Computed values

According to ωB97M-V//ωB97X-D3(BJ), the gas-phase silylation reaction GeCl4 + Si2Cl6 → GeCl3SiCl3 + SiCl4 (remark: not checked against measurements) has a ΔH_rxn at 298 K of -46.6 kJ mol⁻¹, a reaction free energy ΔG at 100 °C and 1 bar of -48.4 kJ mol⁻¹, a reaction free energy ΔG at 200 °C and 1 bar of -48.8 kJ mol⁻¹, a reaction free energy ΔG at 300 °C and 1 bar of -49.3 kJ mol⁻¹ and a reaction free energy ΔG at 400 °C and 1 bar of -49.7 kJ mol⁻¹.